{"formula": "cubic PdBaSi", "sg": "P213, cubic", "xc": "DFT-r2SCAN", "pressure dependence ∂νi/∂P of the highest-frequency vibration [cm-1/GPa]": 8.2, "mode Grüneisen parameter of the highest-frequency phonon": 1.76, "lowest mode Grüneisen parameter γi, excluding modes below 50 cm-1": 0.76, "volumetric elastic modulus [GPa]": 68}
{"formula": "monoclinic SiTeSe", "sg": "C2/m, monoclinic", "xc": "r²SCAN+rVV10", "pressure dependence ∂νi/∂P of the highest-frequency vibration [cm-1/GPa]": 6.9, "mode Grüneisen parameter of the highest-frequency phonon": 0.23, "lowest mode Grüneisen parameter γi, excluding modes below 50 cm-1": -0.1, "volumetric elastic modulus [GPa]": 17}